DFT results

| Formula | Symmetry | System | Functional | Result |
|---|---|---|---|---|
| D019 Co3Pt | P63/mmc | (0001) surface, 4.1 Å film | HSE06 | E_vac − E_F 4.6 eV |
| barium manganese arsenide (BaMn₃As₃) | #176 | (0001) surface plane, d_slab = 4.1 Å | MACE-MPA-0 (machine-learned potential) | surface energy per unit area 0.8 J/m2 |